{"compound": "fcc copper", "method": "EAM (force field)", "shear modulus (Hill average) [GPa]": 47.94, "Young's modulus (Hill average) [GPa]": 128.9, "elastic constant C11 [GPa]": 170.0, "elastic constant C12 [GPa]": 121.8, "elastic constant C44 [GPa]": 75.78, "Poisson's ratio (Hill average)": 0.344, "experimental value": "shear modulus = 44 GPa (approximate value), Young's modulus = 117 GPa (fcc), C11 = 171 GPa (single crystal, 298 K), C12 = 121.4 GPa (fcc), C44 = 75.4 GPa (cubic, single crystal, 298 K), Poisson's ratio = 0.34 (fcc, 298 K)"}
{"compound": "CdRb₄AsP", "space_group": "R3m", "method": "PET-OMat-S+D3(BJ) (machine-learned potential)", "elastic constant C44 [GPa]": 3.91, "Poisson's ratio (Hill average)": 0.310, "longitudinal speed of sound in a polycrystal [km/s]": 2.649, "transverse speed of sound in a polycrystal [km/s]": 1.390, "elastic Debye temperature [K]": 134.6}
{"compound": "Zr₂Pb₃Se₇", "space_group": "I4/mmm", "method": "GGA-PBEsol", "volume [Å³ per atom]": 27.5}
{"compound": "MoWGeSi₃", "space_group": "Amm2", "method": "r²SCAN", "lattice constant a [Å]": 4.577, "lattice constant b [Å]": 4.581, "lattice constant c [Å]": 7.908, "density [g/cm³]": 8.745, "mean distance to the nearest neighbour [Å]": 2.602}